formula  symmetry  case  functional  remark  result
cubic Nb₃HfN₄  Pm3̄m, no. 221  -  DFT (r2SCAN)  -  DOS near EF (about ±0.2 eV) 0.416 states/eV per atom
trigonal NiCo₂Si₆  P3̄m1, no. 164  -  WC  -  DOS near EF (about ±0.2 eV) 0.219 states/eV per atom
tetragonal MoWSe₆  P4/mmm, no. 123  -  revPBE  doubtful  DOS near EF (about ±0.2 eV) 0.761 states/eV per atom
rhombohedral Ti₂CN  R3̄m, no. 166  +4.5% strain along the [11̄00] axis, no transverse cell relaxation  DFT-PBEsol  -  DOS near EF (about ±0.2 eV) 0.354 states/eV per atom; average band velocity magnitude at EF 5.652 10⁵ m/s